Computed values

With TASK, we obtain for As_Ga in the vicinity of the Al₂O₃/In₀.₅Ga₀.₅As(001) (As-terminated) interface (2.3 Å into the In0.5Ga0.5As from interface 1, the upper As-terminated (001) face of In0.5Ga0.5As against Al2O3) (remark: one site in one model; a metastable level in HSE06; the same calculation in HSE06 missed its lab check) a transition level above valence band of In0.5Ga0.5As (-1/-2) of 0.71 eV.

With TASK, we obtain for an As vacancy in the interfacial region of pseudomorphic In₀.₅Ga₀.₅As on InP(001) (9.6 Å into the In0.5Ga0.5As from interface 2, at a site bonded to 2 Ga + 2 In) (remark: one site in one model; one charge is only metastable; the same calculation in HSE06 missed its lab check) a transition level above valence band of In0.5Ga0.5As (+3/+2) of -0.26 eV, a transition level above valence band of In0.5Ga0.5As (+3/+1) of -0.52 eV and a transition level above valence band of In0.5Ga0.5As (+2/+1) of -0.78 eV.

With hybrid DFT (HSE06), we obtain for an As vacancy near the interface of pseudomorphic In0.5Al0.5As on In0.5Ga0.5As(001) (5.1 Å into the In0.5Al0.5As from interface 1, at a site bonded to 2 Al + 2 In) (remark: one site in one model; one charge is only metastable; the defect moves or rebonds away from this site; not converged with the cell's size; this method missed its lab check) a transition level above valence band of In0.5Ga0.5As (-1/-3) of 1.21 eV, a transition level below conduction band of In0.5Ga0.5As (-1/-3) of -0.69 eV, a transition level above valence band of In0.5Al0.5As (-1/-3) of 1.43 eV and a transition level below conduction band of In0.5Al0.5As (-1/-3) of -0.09 eV.